{"compound": "Zn₃Cd₄S₅Te₂", "space_group": "R3m, No. 160", "system": "neutral Cu interstitial, 42-atom cell, from the pure elements", "method": "PET-OMat-S (machine-learned potential)", "formation enthalpy [eV]": 1.2}
{"compound": "ordered CdS₀.₆₂₅Te₀.₃₇₅", "space_group": "Cm, No. 8", "system": "neutral S vacancy (site 4 of 5), 32-atom cell, from the pure elements", "method": "r2SCAN+D4+SOC", "remark": "doubtful: it includes the strain energy of another functional's geometry", "formation enthalpy [eV]": 3.2}
{"compound": "InZr₂S₄", "space_group": "P2/m, No. 10", "system": "neutral In self-interstitial, 28-atom cell, from the pure elements", "method": "GGA-PBEsol", "formation enthalpy [eV]": 0.0}
{"compound": "Ga₂PdRu", "space_group": "Fm-3m, No. 225", "system": "neutral Ga on the Ru site, 32-atom cell, from the pure elements", "method": "r2SCAN+SOC", "formation enthalpy [eV]": 1.7}